Calculated properties

Q: What does DFT-LDA give for BaGaTaO5 (C2/c) (remark: doubtful: it includes the strain energy of another functional's geometry)?
A: The enthalpy of formation is -3.0 eV atom⁻¹.

Task: estimate the OFR2 result for Ti2VC3 (P4/mmm, No. 123) (remark: doubtful: it includes the strain energy of another functional's geometry).
Answer: enthalpy of formation -0.9 eV atom⁻¹